Task: estimate the DFT (PBE) result for Pb2Bi2Te5 (R3m) (remark: doubtful: it includes the strain energy of another functional's geometry).
Answer: ΔHf -0.27 eV per atom
As measured, Pb2Bi2Te5 (P-3m1) has a formation enthalpy of -225 kJ/mol.

Q: What does PBE+U give for Li4BiFe3O8 (R-3m)?
A: The ΔHf is -1.81 eV per atom.

Task: estimate the PET-OMat-S (machine-learned potential) result for LaBiN2Br2 (Pmm2) (remark: doubtful: it includes the strain energy of another functional's geometry).
Answer: ΔHf -0.47 eV per atom

Task: estimate the DFT (LDA) result for cubic strontium zirconium oxide.
Answer: ΔHf -3.66 eV per atom
Experiment gives SrZrO3 (Pnma) a formation enthalpy of -1767.3 kJ/mol, or -3.6634 eV/atom (298 K).

Task: estimate the DFT (r2SCAN) result for Li4Au2GePb (R3m) (remark: doubtful: it includes the strain energy of another functional's geometry).
Answer: ΔHf -0.46 eV per atom

Task: estimate the DFT (LDA) result for Mo6AlSn (Pm-3).
Answer: ΔHf -0.12 eV per atom

Q: What does DFT (r2SCAN) give for Ni4O5 (Cmcm) (remark: doubtful)?
A: The ΔHf is -0.99 eV per atom.

Task: estimate the WC result for TiNbCN (P4/mmm) (remark: doubtful: it includes the strain energy of another functional's geometry).
Answer: ΔHf -1.23 eV per atom

Q: What does DFT (PBE) give for a sheet of SnSeTe?
A: The ΔHf is -0.19 eV per atom.

Task: estimate the DFT (PBEsol) result for Cs2AgInCl6 (P4/mmm).
Answer: ΔHf -1.39 eV per atom

Q: What does DFT (PBEsol) give for TiNbSiGe (Pmm2)?
A: The ΔHf is -0.48 eV per atom.

Q: What does DFT (PBE) give for Y3PbC (Pm-3m)?
A: The ΔHf is -0.61 eV per atom.

Task: estimate the TPSS result for TaNbO5 (Pmn21) (remark: doubtful: it includes the strain energy of another functional's geometry).
Answer: ΔHf -2.65 eV per atom

Q: What does DFT (LDA) give for ordered AlP0.5As0.5 (Cm) (remark: doubtful: it includes the strain energy of another functional's geometry)?
A: The ΔHf is -0.52 eV per atom.

Task: estimate the AM05 result for Mo8N5 (P-4m2) (remark: doubtful: it includes the strain energy of another functional's geometry).
Answer: ΔHf -0.48 eV per atom

Q: What does DFT (PBE) give for InGaPBi (Pmm2)?
A: The ΔHf is -0.05 eV per atom.

Q: What does DFT (PBE) give for KSrLaTeO6 (F-43m)?
A: The ΔHf is -1.92 eV per atom.

Q: What does AM05 give for Li2SnMoO6 (R3)?
A: The ΔHf is -1.86 eV per atom.

Q: What does DFT (r2SCAN) give for gadolinium orthoniobate (I41/amd) (remark: doubtful: it includes the strain energy of another functional's geometry)?
A: The ΔHf is -3.23 eV per atom.

Task: estimate the DFT (PBE) result for Hg4S2SeTe (P1) (P1-type order, 50% pairs of dissimilar atoms).
Answer: ΔHf -0.27 eV per atom

Task: estimate the SevenNet-l3i5 (machine-learned potential) result for ordered Sn0.25Ge0.75 (P-4m2).
Answer: ΔHf 0.01 eV per atom

Task: estimate the DFT (PBE) result for CsCl-type RuSi (Pm-3m).
Answer: ΔHf -0.63 eV per atom
In experiments on RuSi (phase not stated), the formation enthalpy is -84.5 kJ/mol (298 K).

Q: What does PET-OMat-S (machine-learned potential) give for Hf3MoN2 (Cc)?
A: The ΔHf is -1.10 eV per atom.

Task: estimate the MACE-MPA-0+D3(BJ) (machine-learned potential) result for ScHO2 (Cmc21).
Answer: ΔHf -2.83 eV per atom
When ScHO2 (orthorhombic) is measured, the formation enthalpy is -1093.3 kJ/mol (298 K).